DFT results

- wurtzite ZnO (P63mc), Ag on Zn's site next to a vacancy of Zn, net spin 0 μB at charge -1 and 1 μB at charge -2: HISS (remark: this method missed its lab check) transition level above valence band (-1/-2) 1.36 eV, transition level below conduction band (-1/-2) 2.10 eV